First-principles data

Compound  Space group  Method  Remark  Computed band gap [eV]
Ho₂HgO₄  C2/m  DFT-HSE06  4f levels left out  3.66